- tetragonal Pd<sub>7</sub>Tl [I4/mmm]: DFT-HSE06 average volume per atom 15.7 A^3/atom